1. MgZnPI in P3m1, No. 156, (0001) in-plane biaxial strain of +1.6%, no out-of-plane cell relaxation: PET-OMat-S (machine-learned potential) wavenumber of the lowest-lying optical phonon at the Brillouin zone centre (negative if imaginary) 41.88 cm^-1
2. Ni₅CuAl₆ in Cmmm, No. 65: EAM (force field) V/N 13.4 Å^3/atom
3. In2Ga2AlN5 in C2221: GFN1-xTB (tight binding) G_Hill 40.10 GPa, VRH Young's modulus 104.7 GPa, highest zone-center phonon frequency of the computed cell 499.3 cm^-1, total energy with respect to the Imm2-ordered phase -5.812 meV atom⁻¹, Poisson's ratio (Voigt–Reuss–Hill average) 0.305, H_V (empirical estimate) 6.054 GPa
4. Y₂Ni₃SbCl in R3m, No. 160: MACE-MPA-0 (machine-learned potential) C11 56.41 GPa, C12 77.77 GPa, C13 46.31 GPa, C33 96.93 GPa, C44 17.14 GPa
5. Cd₂SSe in Pm, No. 6: DFT-PBEsol smallest first-neighbour distance of cadmium 2.521 Å, longest Cd–X distance (X = first-shell neighbor) 2.642 Å
6. zinc-blende cadmium telluride in F-43m, No. 216, -1.6% uniaxial deformation along [001]: DFT-PBE strain energy per atom 0.698 meV atom⁻¹, uniaxial stress (tension positive) -0.363 GPa
7. BiTaTe4 in P-6m2: PBE+D3(BJ) V/N 28.1 Å^3/atom
8. CuInSSe in Pmm2, No. 25, -1.5% uniaxial deformation along [100]: MACE-MPA-0 (machine-learned potential) V/N 23.5 Å^3/atom